Simulation summary

1. In$_2$GaAlSbP$_3$ (Pm, monoclinic): PET-OMAD-S (machine-learned potential) formation enthalpy -0.26 eV/atom
2. HfTeF$_2$ (R3m, rhombohedral): TPSS formation enthalpy -2.41 eV/atom
3. Ta$_2$MoPt (Fm-3m, cubic): HSE06 formation enthalpy -0.35 eV/atom
4. BaZr$_2$As$_2$ (I4/mmm, tetragonal): r²SCAN formation enthalpy -1.10 eV/atom
5. WSiC$_2$ (R3m, rhombohedral): r2SCAN-L (remark: doubtful: it includes the strain energy of another functional's geometry) formation enthalpy 0.26 eV/atom
6. TaNb$_2$Cu$_6$In$_3$ (Cmmm, orthorhombic): BEEF-vdW formation enthalpy 0.12 eV/atom
7. La$_2$Pt$_4$Zn$_3$Ag (C222, orthorhombic): HSE06 formation enthalpy -0.85 eV/atom
8. Cd$_5$S$_2$SeTe$_2$ (C2/m, monoclinic): SOGGA (remark: doubtful: it includes the strain energy of another functional's geometry) formation enthalpy -0.36 eV/atom
9. zirconium tungstate (ZrW$_2$O$_8$) (C2/m, monoclinic): rVV10 formation enthalpy -2.64 eV/atom
10. Ti3NbGa2N2 (P3m1): SevenNet-0 (machine-learned potential) formation enthalpy -1.15 eV/atom
11. strontium metaniobate (SrNb$_2$O$_6$) (C2/m, monoclinic): r2SCAN+D3(BJ)-ATM formation enthalpy -3.12 eV/atom
12. TiIrHgAl (F-43m, cubic): PET-MAD-S 1.6 (machine-learned potential) formation enthalpy -0.36 eV/atom
13. MgAgAlTe$_3$ (Cm, monoclinic): SCAN (remark: doubtful: it includes the strain energy of another functional's geometry) formation enthalpy -0.56 eV/atom
14. KAuS (Cmcm, orthorhombic): vdW-DF3-opt2 formation enthalpy -0.82 eV/atom
15. MoPd$_6$Al (P4/mmm, tetragonal): r²SCAN formation enthalpy -0.33 eV/atom
16. Mo$_2$RhIr (Pmmm, orthorhombic): PET-OMAD-S (machine-learned potential) formation enthalpy -0.24 eV/atom